Compound & Symmetry & Theory & Result \\
\hline
hcp Ag & - & LDA+SOC & density of states within about 0.2 eV of the Fermi level 0.299 states/eV per atom \\
VBr3 & R-3 & LDA & net magnetic moment 0.50 μB/atom \\